TaPt4Zn3 [#123], neutral Pt monovacancy (next to 4 Pt, 4 Ta and 4 Zn), 32-site supercell; DFT-HSE06; density of states within about 0.4 eV of the Fermi level: 0.287 states/eV per atom
Mg2NiGa3 [#63], (010) face, 12.7 Å thick; DFT-r2SCAN; mean distance to the nearest neighbour: 2.596 Å; distance between the film's outermost nuclei: 11.62 Å; shortest distance between two atoms: 2.351 Å
Sc5InAl2 [I4/mcm], neutral In-on-Sc antisite (12-fold site), 32-atom cell, from the pure elements; DFT-r2SCAN; defect formation energy: 0.4 eV
monoclinic Ag2CO3, Au-for-Ag substitution, site fraction 1/12; DFT-HSE06; calculated widest gap near the Fermi level: 2.078 eV; calculated gap between filled and empty levels: 2.078 eV [observed: undoped Ag2CO3 (monoclinic, P21/m): band gap = 2.5 eV]
Ag3TaSSe3 [#160]; DFT-HSE06; lattice constant a: 8.748 Å; lattice constant c: 11.09 Å
BaSr7Ti8O24 [#221], neutral Sr monovacancy (site 3 of 3), 40-atom cell, chemical potentials of the pure elements; DFT-PBEsol; defect formation energy: 8.8 eV
CoGeO3 [C2/c], (001) surface, 4.9 Å film; GAM; net moment: 0.6 μB per atom
Ga4Al2PSb4As [#1]; DFT-PBEsol; hole mass (harmonic mean over directions): 0.116 m_e; energy of mixing from Ga4Al2PAs5 and Ga4Al2PSb5 in the R3 structure: 0.881 meV/atom
RbScHgBr6 [#149], (11-20) face, 7.1 Å thick; DFT-PBEsol; ionization potential: 7.0 eV
InSiS3, two-dimensional structure; PBEsol+D3(BJ); electron affinity: 4.4 eV
Mg2LaSi2 [#139], As-for-Si substitution, As doping level: 10%; DFT-HSE06; density of states within about 0.4 eV of the Fermi level: 0.337 states/eV per atom
TiNi2Cu [#123], (110) face, 8.6 Å thick; DFT-HSE06 (remark: doubtful: it includes the strain energy of another functional's geometry); surface energy: 1.8 J/m²
MgTiCu4In2 [#123], Pt-for-Cu substitution, site fraction 1/16; DFT (LDA); density of states within about 0.4 eV of the Fermi level: 0.358 states/eV per atom
Pd7Ag [#225], neutral He interstitial defect, 32-site supercell; MS1; density of states within about 0.4 eV of the Fermi level: 1.276 states/eV per atom
Ag4SiSe4 [Cm], (010) surface, 4.4 Å film; DFT-r2SCAN; work function: 5.4 eV
SrAg8Ga4 [#2]; DFT-r2SCAN; lattice constant a: 5.295 Å; lattice constant b: 7.187 Å; lattice constant c: 7.188 Å